| Compound | Symmetry | Case | Theory | Remark | ⁶⁹Ga quadrupolar coupling constant CQ [MHz] | net unpaired spin inside the atomic Voronoi polyhedron [electrons] |
|---|---|---|---|---|---|---|
| wurtzite GaN | P6₃mc, No. 186 | Fe replacing Ga next to Li replacing Ga, charge 0, spin 5/2, about C1 symmetry, nucleus: Ga with 4 N at 1.93 to 1.95 Å, 4.51 Å from the atom with the most spin | r2SCAN on HSE06 geometries | the ground state is unsure; may be spin-contaminated | 12.2 | -0.006 |
| monoclinic Ga₂O₃ | - | Mo replacing Ga, charge +1, spin 1, on the Ga site with 6 O at a mean 2.00 Å, about C1 symmetry, nucleus: Ga with 4 O at 1.83 to 1.85 Å, 3.38 Å from the atom with the most spin | PBEsol on HSE06 geometries | - | 15.0 | 0.008 |